Calculated properties

- cubic Mo3PtN (#221): r2SCAN (remark: metallic, and in good metals electrons carry most of the heat) B/G ratio 1.90, compressional wave velocity 6.51 km/s, transverse acoustic velocity 3.62 km/s, average sound velocity 4.03 km/s, θ_Debye 503 K, minimum lattice thermal conductivity 1.3 W/m-K
- trigonal CaGe2 (#164): r2SCAN incompressibility 57 GPa
- tetragonal ScHf2Pd9 (#123): r2SCAN average Bader charge of Sc 1.66 e, average Bader charge of Hf 1.84 e, average Bader charge of Pd -0.59 e
- Ti2ZnSb3 (P-4m2): r2SCAN volume 20.2 Å³ per atom
- orthorhombic Sc4In3Ge (#25): r2SCAN ε2 at 0.5 eV excluding the intraband (Drude) term 52, ε2 at 0.75 eV excluding the intraband (Drude) term 23, ε2 at 1 eV excluding the intraband (Drude) term 19, ε2 at 1.25 eV excluding the intraband (Drude) term 18, ε2 at 1.5 eV excluding the intraband (Drude) term 16, ε2 at 2 eV excluding the intraband (Drude) term 15
- orthorhombic K2NiP2 (#63): r2SCAN elastic tensor component C11 52.9 GPa, elastic tensor component C12 15.6 GPa, elastic tensor component C13 7.7 GPa, elastic tensor component C22 35.3 GPa, elastic tensor component C23 26.7 GPa, elastic tensor component C33 59.5 GPa
- hexagonal BaCu2Au3 (#191): r2SCAN G 20.5 GPa, Young's modulus of elasticity 57.1 GPa, Poisson's ratio 0.39, density ρ 11.8 g/cm³, inverse volume compressibility 86.7 GPa, universal anisotropic index 1.6
- monoclinic RbNaLa2Br8 (#10): r2SCAN+rVV10 shortest La–Br bond length 2.87 Å, shortest Na–Br bond length 2.91 Å, shortest Rb–Br bond length 3.29 Å
- triclinic Zr2ON2 (#1): HSE06 theoretical band gap 2.78 eV
- SnV3Cl8 (R-3m): r2SCAN+U+rVV10 magnitude of the V spin magnetic moment with spin-orbit coupling 2.52 Bohr magnetons
- Mg2FeNb2O8 (C2/c): r2SCAN+U E_hull 10 meV/atom, density ρ 4.76 g/cm³
- C13H9ClO2 (P-1): r2SCAN+rVV10 theoretical band gap 3.60 eV